DFT results

[optB88-vdW//rev-vdW-DF2] CH3CH2I* on Mo(110) with C5H5 preadsorbed at 2.3 nm⁻², cell cross-section 1.75 nm^2 (remark: the same calculation in rev-vdW-DF2 missed its lab check on clean surfaces; the clean surface's cell may differ in width): ΔE_ads relative to the clean surface (positive = weaker adsorption) = 0.05 eV
[optB88-vdW//rev-vdW-DF2] CH3OH adsorbed on Ru(0001) precovered with 0.6 cymene per nm², 1.59 nm² cell, cymene: p-cymene (remark: the same calculation in rev-vdW-DF2 missed its lab check on clean surfaces; the clean surface's cell may differ in width): ΔE_ads relative to the clean surface (positive = weaker adsorption) = 0.06 eV
[r2SCAN+rVV10//rev-vdW-DF2] HCO on acac-precovered Rh(211) (1.7 acac/nm²), 1.78 nm² cell, acac: acetylacetonate (remark: the same calculation in rev-vdW-DF2 missed its lab check on clean surfaces; the slab's lower magnetic state isn't used; the clean surface's cell may differ in width): ΔE_ads relative to the clean surface (positive = weaker adsorption) = 0.13 eV
[RPBE//rev-vdW-DF2] COOH adsorbed on a (111) iridium surface already carrying 1.9 ethylcyclopentadienyl ligands per square nanometer, cell cross-section 1.61 nm^2 (remark: the same calculation in rev-vdW-DF2 missed its lab check on clean surfaces; the clean surface's cell may differ in width): ΔE_ads relative to the clean surface (positive = weaker adsorption) = 0.04 eV